{"formula": "ethylenediamine-assisted hydrolysis of the Si–N bond in the silicon nitride cluster model Si(NH2)2F-NHSiH3 in aqueous solution", "case": "3 further explicit waters, etchant at 1 mol/L, associative path", "xc": "ωB97M-V/SMD//B3LYP-D4", "remark": "this method missed its lab check", "ΔE(IM3, adduct) relative to separated reactants [kJ mol⁻¹]": -59.6, "Eel(TS4, Si–N cleavage) − Eel(separated reactants) [kJ mol⁻¹]": -44.1, "product complex (PC) electronic energy relative to infinitely separated reactants [kJ mol⁻¹]": -113.1}
{"formula": "aqueous cleavage of the B-N bond of B(NH2)(OH)-NHB(NH2)2 (a cluster model of boron nitride) by HF2⁻", "case": "3 further explicit waters, etchant at 1 mol/L, associative path", "xc": "ωB97M-V/SMD//B3LYP-D4", "remark": "this method missed its lab check", "ΔE(IM3, adduct) relative to separated reactants [kJ mol⁻¹]": -55.4, "Eel(TS4, B–N cleavage) − Eel(separated reactants) [kJ mol⁻¹]": -28.1, "product complex (PC) electronic energy relative to infinitely separated reactants [kJ mol⁻¹]": -113.4}
{"formula": "aqueous-phase hydrolysis of the Ge-O linkage by H3O⁺ in the Ge(OH)F2-OGe(OH)3 cluster representing GeO2", "case": "3 further explicit waters, etchant at 1 mol/L, associative path", "xc": "ωB97M-V/SMD//B3LYP-D4", "remark": "this method missed its lab check; probably too high, as the hydronium must stay beside the bond", "ΔE(IM3, adduct) relative to separated reactants [kJ mol⁻¹]": -64.2, "electronic energy of the fourth transition state relative to the separated reactants (Ge-O breaks and H transfer) [kJ/mol]": -33.7, "product complex (PC) electronic energy relative to infinitely separated reactants [kJ mol⁻¹]": -59.8}
{"formula": "attack of H2O2 on the oxidized titanium nitride surface model Ti(OH)3-NHTi(OH)3 in water that cleaves Ti–N and leaves O–O intact", "case": "3 further explicit waters, etchant at 1 mol/L, a path on which the metal first binds the new group", "xc": "ωB97M-V/SMD//B3LYP-D4", "remark": "this method missed its lab check; includes the metal's uptake of water; the metal may hold too few waters; forms with a further bridge, which can be much lower, were left out", "electronic energy of the third intermediate relative to the separated reactants (with the bond whole and a new group other than water on the metal) [kJ/mol]": -146.3, "Eel(TS4, Ti–N cleavage) − Eel(separated reactants) [kJ mol⁻¹]": -76.1, "product complex (PC) electronic energy relative to infinitely separated reactants [kJ mol⁻¹]": -129.7}
{"formula": "Si–N bond cleavage in the silicon oxynitride cluster model Si(OSiH3)(NH2)2-NHSiH3 by HF together with H3O⁺ in aqueous solution", "case": "3 further explicit waters, etchant at 1 mol/L, its parts already together, associative path", "xc": "ωB97M-V/SMD//B3LYP-D4", "remark": "this method missed its lab check", "ΔE(IM3, adduct) relative to separated reactants [kJ mol⁻¹]": -185.9, "Eel(TS4, H transfer) − Eel(separated reactants) [kJ mol⁻¹]": -161.9, "ΔE(INT4, adduct) vs. separated reactants [kJ mol⁻¹]": -167.2, "electronic energy of the fifth transition state relative to the separated reactants (2 H transfers) [kJ/mol]": -159.3, "electronic energy of adduct intermediate I5 measured from the separated-reactant limit [kJ mol⁻¹]": -229.7, "electronic energy of the sixth transition state relative to the separated reactants (Si-N breaks) [kJ/mol]": -194.7}
{"formula": "HF2⁻ attack on a Si(GeH3)F2-GeH3 cluster representing SiGe with Si–Ge bond rupture in aqueous medium", "case": "3 further explicit waters, etchant at 1 mol/L, associative path", "xc": "ωB97M-V/SMD//B3LYP-D4", "remark": "this method missed its lab check", "electronic energy of the third intermediate relative to the separated reactants (with the bond broken and a new group on the center) [kJ/mol]": -56.4, "Eel(TS4, H transfer) − Eel(separated reactants) [kJ mol⁻¹]": -55.7, "product complex (PC) electronic energy relative to infinitely separated reactants [kJ mol⁻¹]": -178.4}
{"formula": "the aqueous cleavage of the Si-N bond of Si(OSiH3)(NH2)2-NHSiH3 (a cluster model of silicon oxynitride) by H3PO4", "case": "3 further explicit waters, etchant at 1 mol/L, associative path", "xc": "ωB97M-V/SMD//B3LYP-D4", "remark": "this method missed its lab check", "ΔE(IM3, adduct) relative to separated reactants [kJ mol⁻¹]": -128.2, "Eel(TS4, H transfer) − Eel(separated reactants) [kJ mol⁻¹]": -104.2, "ΔE(INT4, adduct) vs. separated reactants [kJ mol⁻¹]": -156.7, "electronic energy of the fifth transition state (Si–N bond breaking) relative to the isolated reactants [kJ mol⁻¹]": -111.1, "product complex (PC) electronic energy relative to infinitely separated reactants [kJ mol⁻¹]": -107.2}
{"formula": "aqueous cleavage of the Si-O bond of SiF3-OSi(CH3)3 (a cluster model of a silylated oxide or low-k film) by water", "case": "3 further explicit waters, in pure water, associative path", "xc": "ωB97M-V/SMD//B3LYP-D4", "remark": "this method missed its lab check", "ΔE(IM3, adduct) relative to separated reactants [kJ mol⁻¹]": -28.0, "Eel(TS4, Si–O cleavage) − Eel(separated reactants) [kJ mol⁻¹]": -14.1, "product complex (PC) electronic energy relative to infinitely separated reactants [kJ mol⁻¹]": -27.9}
{"formula": "HF2⁻-induced splitting of the Si–N bond of the water-solvated silicon nitride cluster Si(NH2)3-NHSi(NH2)3", "case": "3 further explicit waters, etchant at 1 mol/L, associative path", "xc": "ωB97M-V/SMD//B3LYP-D4", "remark": "this method missed its lab check", "ΔE(IM3, adduct) relative to separated reactants [kJ mol⁻¹]": -85.4, "Eel(TS4, Si–N cleavage) − Eel(separated reactants) [kJ mol⁻¹]": -73.3, "product complex (PC) electronic energy relative to infinitely separated reactants [kJ mol⁻¹]": -142.3}
{"formula": "NH2O⁻-induced splitting of the Si–N bond of the water-solvated silicon nitride cluster Si(NH2)2F-NHSiH3", "case": "3 further explicit waters, etchant at 1 mol/L, associative path", "xc": "ωB97M-V/SMD//B3LYP-D4", "remark": "this method missed its lab check", "ΔE(IM3, adduct) relative to separated reactants [kJ mol⁻¹]": -77.4, "Eel(TS4, H transfer) − Eel(separated reactants) [kJ mol⁻¹]": -49.1, "ΔE(INT4, adduct) vs. separated reactants [kJ mol⁻¹]": -60.5, "product complex (PC) electronic energy relative to infinitely separated reactants [kJ mol⁻¹]": -113.7}
{"formula": "NH3-facilitated splitting of the Si–N linkage of Si(NH2)3-N(SiH3)2 (a molecular model of silicon nitride) by water in aqueous media", "case": "3 further explicit waters, etchant at 1 mol/L, associative path", "xc": "ωB97M-V/SMD//B3LYP-D4", "remark": "this method missed its lab check", "ΔE(IM3, adduct) relative to separated reactants [kJ mol⁻¹]": -31.8, "Eel(TS4, H transfer) − Eel(separated reactants) [kJ mol⁻¹]": -4.5, "ΔE(INT4, adduct) vs. separated reactants [kJ mol⁻¹]": -22.3, "electronic energy of the fifth transition state (Si–N bond breaking) relative to the isolated reactants [kJ mol⁻¹]": -18.8, "product complex (PC) electronic energy relative to infinitely separated reactants [kJ mol⁻¹]": -89.1}
{"formula": "the aqueous cleavage of the Si-N bond of SiH(NH2)2-NHSiH3 (a cluster model of hydrogen-rich nitride or polysilazane) by HF2⁻", "case": "3 further explicit waters, etchant at 1 mol/L, associative path", "xc": "ωB97M-V/SMD//B3LYP-D4", "remark": "this method missed its lab check", "ΔE(IM3, adduct) relative to separated reactants [kJ mol⁻¹]": -64.4, "Eel(TS4, Si–N cleavage) − Eel(separated reactants) [kJ mol⁻¹]": -48.8, "product complex (PC) electronic energy relative to infinitely separated reactants [kJ mol⁻¹]": -126.1}
{"formula": "aqueous cleavage of the Si-O bond of Si(CH(CH3)2)(OH)2-OSiH3 (a cluster model of a low-k film or a silane's monolayer) by HF with H3O⁺", "case": "3 further explicit waters, etchant at 1 mol/L, its parts already together, associative path", "xc": "ωB97M-V/SMD//B3LYP-D4", "remark": "this method missed its lab check", "ΔE(IM3, adduct) relative to separated reactants [kJ mol⁻¹]": -38.4, "Eel(TS4, Si–O cleavage) − Eel(separated reactants) [kJ mol⁻¹]": -35.5, "product complex (PC) electronic energy relative to infinitely separated reactants [kJ mol⁻¹]": -59.9}
{"formula": "Ge-O bond-breaking step in wet etching of GeO2 (modeled by the Ge(OH)3-OGeH3 cluster) by liquid water", "case": "3 further explicit waters, in pure water, associative path", "xc": "ωB97M-V/SMD//B3LYP-D4", "remark": "this method missed its lab check", "ΔE(IM3, adduct) relative to separated reactants [kJ mol⁻¹]": -27.1, "Eel(TS4, Ge–O cleavage) − Eel(separated reactants) [kJ mol⁻¹]": -24.4, "product complex (PC) electronic energy relative to infinitely separated reactants [kJ mol⁻¹]": -37.6}
{"formula": "H3O⁺-assisted HF attack on SiH2(OH)–OSiH3 (molecular model of hydrogen silsesquioxane) in water with cleavage of the Si–O bond", "case": "3 further explicit waters, etchant at 1 mol/L, its parts already together, associative path", "xc": "ωB97M-V/SMD//B3LYP-D4", "remark": "this method missed its lab check", "ΔE(IM3, adduct) relative to separated reactants [kJ mol⁻¹]": -42.1, "Eel(TS4, Si–O cleavage) − Eel(separated reactants) [kJ mol⁻¹]": -34.8, "product complex (PC) electronic energy relative to infinitely separated reactants [kJ mol⁻¹]": -48.6}
{"formula": "the aqueous cleavage of the Si-O bond of SiF3-OB(OH)2 (a cluster model of borosilicate glass) by water (helped by H3PO4)", "case": "3 further explicit waters, etchant at 1 mol/L, associative path", "xc": "ωB97M-V/SMD//B3LYP-D4", "remark": "this method missed its lab check", "ΔE(IM3, adduct) relative to separated reactants [kJ mol⁻¹]": -34.1, "Eel(TS4, Si–O cleavage) − Eel(separated reactants) [kJ mol⁻¹]": -31.1, "product complex (PC) electronic energy relative to infinitely separated reactants [kJ mol⁻¹]": -50.5}
{"formula": "aqueous reaction Si(NH2)F2-NHSiH3 + HF + H3O⁺ (Si–N cleavage, silicon nitride cluster model)", "case": "3 further explicit waters, etchant at 1 mol/L, its parts already together, associative path", "xc": "ωB97M-V/SMD//B3LYP-D4", "remark": "this method missed its lab check", "ΔE(IM3, adduct) relative to separated reactants [kJ mol⁻¹]": -129.9, "electronic energy of the fourth transition state relative to the separated reactants (Si-F forms and 2 H transfers) [kJ/mol]": -111.9, "ΔE(INT4, adduct) vs. separated reactants [kJ mol⁻¹]": -184.8, "electronic energy of the fifth transition state (Si–N bond breaking) relative to the isolated reactants [kJ mol⁻¹]": -134.0, "product complex (PC) electronic energy relative to infinitely separated reactants [kJ mol⁻¹]": -188.9}
{"formula": "HF-induced splitting of SiF3-OSi(OSiH3)3 (SiO2 model cluster) at its Si–O bond under aqueous conditions", "case": "3 further explicit waters, etchant at 1 mol/L, associative path", "xc": "ωB97M-V/SMD//B3LYP-D4", "remark": "this method missed its lab check", "ΔE(IM3, adduct) relative to separated reactants [kJ mol⁻¹]": -85.6, "electronic energy of the fourth transition state relative to the separated reactants (Si-O breaks and H transfer) [kJ/mol]": -50.3, "product complex (PC) electronic energy relative to infinitely separated reactants [kJ mol⁻¹]": -66.2}
{"formula": "the aqueous cleavage of the In-O bond of [In(OH)3-OSi(OH)3]⁻ (a cluster model of a silicate of In) by HF2⁻", "case": "3 further explicit waters, etchant at 1 mol/L, a path on which the metal first binds the new group", "xc": "ωB97M-V/SMD//B3LYP-D4", "remark": "this method missed its lab check; continuum solvation is poor at so high a charge; includes the metal's uptake of water; the metal may hold too few waters; forms with a further bridge, which can be much lower, were left out", "electronic energy of the third intermediate relative to the separated reactants (with the bond whole and a new group other than water on the metal) [kJ/mol]": -93.9, "Eel(TS4, In–O cleavage) − Eel(separated reactants) [kJ mol⁻¹]": -86.4, "product complex (PC) electronic energy relative to infinitely separated reactants [kJ mol⁻¹]": -103.8}
{"formula": "aqueous Si–N cleavage in a silicon nitride cluster model (ring Si(NH2)2NH(SiH2NH)2, site Si(NH2)2-NH, etching species OH⁻)", "case": "3 further explicit waters, etchant at 1 mol/L, associative path", "xc": "ωB97M-V/SMD//B3LYP-D4", "remark": "this method missed its lab check", "ΔE(IM3, adduct) relative to separated reactants [kJ mol⁻¹]": -14.2, "electronic energy of the fourth transition state relative to the separated reactants (Si-N breaks and 2 H transfers) [kJ/mol]": -7.1, "product complex (PC) electronic energy relative to infinitely separated reactants [kJ mol⁻¹]": -101.7}
{"formula": "aqueous-phase Ta–O bond scission in the Ta2O5 cluster model TaO(OH)2-OTaO(OH)2 by HO2⁻ without O–O cleavage in the anion", "case": "3 further explicit waters, etchant at 1 mol/L, a path on which the metal first binds the new group", "xc": "ωB97M-V/SMD//B3LYP-D4", "remark": "this method missed its lab check; includes the metal's uptake of water; the metal may hold too few waters; forms with a further bridge, which can be much lower, were left out", "electronic energy of the third intermediate relative to the separated reactants (with the bond whole and a new group other than water on the metal) [kJ/mol]": -224.5, "product complex (PC) electronic energy relative to infinitely separated reactants [kJ mol⁻¹]": -160.3}
{"formula": "Si-O hydrolysis in Si(NHSiH3)2(OH)-OSiH3 (SiON cluster model, aqueous, H3PO4-assisted)", "case": "3 further explicit waters, etchant at 1 mol/L, associative path", "xc": "ωB97M-V/SMD//B3LYP-D4", "remark": "this method missed its lab check", "ΔE(IM3, adduct) relative to separated reactants [kJ mol⁻¹]": -21.7, "Eel(TS4, Si–O cleavage) − Eel(separated reactants) [kJ mol⁻¹]": -15.2, "product complex (PC) electronic energy relative to infinitely separated reactants [kJ mol⁻¹]": -35.7}
{"formula": "Si–O bond cleavage in the silicon oxynitride cluster model Si(NH2)2(OH)-OSiH3 by HF together with H3O⁺ in aqueous solution", "case": "3 further explicit waters, etchant at 1 mol/L, its parts already together, associative path", "xc": "ωB97M-V/SMD//B3LYP-D4", "remark": "this method missed its lab check", "ΔE(IM3, adduct) relative to separated reactants [kJ mol⁻¹]": -194.5, "electronic energy of the fourth transition state relative to the separated reactants (2 H transfers) [kJ/mol]": -171.9, "ΔE(INT4, adduct) vs. separated reactants [kJ mol⁻¹]": -179.5, "electronic energy of the fifth transition state relative to the separated reactants (H transfer) [kJ/mol]": -167.3, "electronic energy of adduct intermediate I5 measured from the separated-reactant limit [kJ mol⁻¹]": -170.2, "electronic energy of the sixth transition state relative to the separated reactants (Si-O breaks) [kJ/mol]": -161.0}
{"formula": "H3PO4-assisted Si-O hydrolysis step in aqueous etching of SiO2 (modeled by the Si(OSiH3)2F-OSiH3 cluster)", "case": "3 further explicit waters, etchant at 1 mol/L, associative path", "xc": "ωB97M-V/SMD//B3LYP-D4", "remark": "this method missed its lab check", "ΔE(IM3, adduct) relative to separated reactants [kJ mol⁻¹]": -8.1, "Eel(TS4, Si–O cleavage) − Eel(separated reactants) [kJ mol⁻¹]": -13.2, "product complex (PC) electronic energy relative to infinitely separated reactants [kJ mol⁻¹]": -27.5}
{"formula": "the aqueous cleavage of the Si-N bond of SiF3-NHSiH3 (a cluster model of silicon nitride) by H2PO4⁻", "case": "3 further explicit waters, etchant at 1 mol/L, associative path", "xc": "ωB97M-V/SMD//B3LYP-D4", "remark": "this method missed its lab check", "ΔE(IM3, adduct) relative to separated reactants [kJ mol⁻¹]": -119.6, "Eel(TS4, Si–N cleavage) − Eel(separated reactants) [kJ mol⁻¹]": -72.5, "product complex (PC) electronic energy relative to infinitely separated reactants [kJ mol⁻¹]": -115.6}
{"formula": "Sn-O bond scission by aqueous HF2⁻ in Sn(OH)3-OSi(OH)3 (a model cluster for Sn silicate)", "case": "3 further explicit waters, etchant at 1 mol/L, a path on which the metal first binds the new group", "xc": "ωB97M-V/SMD//B3LYP-D4", "remark": "this method missed its lab check; includes the metal's uptake of water; the metal may hold too few waters; forms with a further bridge, which can be much lower, were left out", "electronic energy of the third intermediate relative to the separated reactants (with the bond whole and a new group other than water on the metal) [kJ/mol]": -165.2, "Eel(TS4, Sn–O cleavage) − Eel(separated reactants) [kJ mol⁻¹]": -136.3, "product complex (PC) electronic energy relative to infinitely separated reactants [kJ mol⁻¹]": -170.4}
{"formula": "HF2⁻ attack on a TiF3-OTi(OH)3 cluster representing TiO2 with Ti–O bond rupture in aqueous medium", "case": "3 further explicit waters, etchant at 1 mol/L, a path on which the metal first binds the new group", "xc": "ωB97M-V/SMD//B3LYP-D4", "remark": "this method missed its lab check; includes the metal's uptake of water; the metal may hold too few waters; forms with a further bridge, which can be much lower, were left out", "electronic energy of the third intermediate relative to the separated reactants (with the bond whole and a new group other than water on the metal) [kJ/mol]": -151.0, "Eel(TS4, Ti–O cleavage) − Eel(separated reactants) [kJ mol⁻¹]": -112.4, "product complex (PC) electronic energy relative to infinitely separated reactants [kJ mol⁻¹]": -153.0}
{"formula": "Mo–O bond cleavage in MoO2(OH)-OMoO2OH (MoO3 cluster model) by two HF molecules in aqueous solution", "case": "3 further explicit waters, etchant at 1 mol/L, its parts already together, a path on which the metal first binds the new group", "xc": "ωB97M-V/SMD//B3LYP-D4", "remark": "this method missed its lab check; includes the metal's uptake of water; the metal may hold too few waters; forms with a further bridge, which can be much lower, were left out", "electronic energy of the third intermediate relative to the separated reactants (with the bond whole and a new group other than water on the metal) [kJ/mol]": -93.3, "Eel(TS4, Mo–O cleavage) − Eel(separated reactants) [kJ mol⁻¹]": -73.5, "product complex (PC) electronic energy relative to infinitely separated reactants [kJ mol⁻¹]": -75.5}
{"formula": "reaction of NH2OH, via its O atom, with the SiO2 cluster model Si(OH)F2-OSiH3 that breaks the Si–O bond in aqueous solution", "case": "3 further explicit waters, etchant at 1 mol/L, associative path", "xc": "ωB97M-V/SMD//B3LYP-D4", "remark": "this method missed its lab check", "ΔE(IM3, adduct) relative to separated reactants [kJ mol⁻¹]": -31.3, "Eel(TS4, Si–O cleavage) − Eel(separated reactants) [kJ mol⁻¹]": -24.4, "product complex (PC) electronic energy relative to infinitely separated reactants [kJ mol⁻¹]": -60.5}
{"formula": "aqueous cleavage of the Si-N bond of Si(NH2)3-N(SiH3)2 (a cluster model of silicon nitride) by water (helped by NH4⁺)", "case": "3 further explicit waters, etchant at 1 mol/L, associative path", "xc": "ωB97M-V/SMD//B3LYP-D4", "remark": "this method missed its lab check", "ΔE(IM3, adduct) relative to separated reactants [kJ mol⁻¹]": -68.3, "electronic energy of the fourth transition state relative to the separated reactants (2 H transfers) [kJ/mol]": -47.9, "ΔE(INT4, adduct) vs. separated reactants [kJ mol⁻¹]": -136.1, "electronic energy of the fifth transition state relative to the separated reactants (H transfer) [kJ/mol]": -60.2, "electronic energy of adduct intermediate I5 measured from the separated-reactant limit [kJ mol⁻¹]": -60.4, "electronic energy of the sixth transition state relative to the separated reactants (H transfer) [kJ/mol]": -51.5}
{"formula": "Si-N cleavage reaction in the SiN_x wet etch by aqueous HF (model cluster Si(NH2)2F-NHSiH3)", "case": "6 further explicit waters, etchant at 1 mol/L, associative path", "xc": "ωB97M-V/SMD//B3LYP-D4", "remark": "this method missed its lab check", "ΔE(IM3, adduct) relative to separated reactants [kJ mol⁻¹]": -101.8, "electronic energy of the fourth transition state relative to the separated reactants (2 H transfers) [kJ/mol]": -99.5, "ΔE(INT4, adduct) vs. separated reactants [kJ mol⁻¹]": -171.6, "electronic energy of the fifth transition state relative to the separated reactants (H transfer) [kJ/mol]": -136.3, "electronic energy of adduct intermediate I5 measured from the separated-reactant limit [kJ mol⁻¹]": -138.7, "electronic energy of the sixth transition state relative to the separated reactants (H transfer) [kJ/mol]": -121.0}
{"formula": "the aqueous cleavage of the Zr-O bond of Zr(OH)3-OZr(OH)3 (a cluster model of ZrO2) by HF2⁻ with NH4⁺", "case": "3 further explicit waters, etchant at 1 mol/L, its parts already together, a path on which the metal first binds the new group", "xc": "ωB97M-V/SMD//B3LYP-D4", "remark": "this method missed its lab check; includes the metal's uptake of water; the metal may hold too few waters; forms with a further bridge, which can be much lower, were left out", "electronic energy of the third intermediate relative to the separated reactants (with the bond whole and a new group other than water on the metal) [kJ/mol]": -241.6, "Eel(TS4, Zr–O cleavage) − Eel(separated reactants) [kJ mol⁻¹]": -183.6, "product complex (PC) electronic energy relative to infinitely separated reactants [kJ mol⁻¹]": -185.7}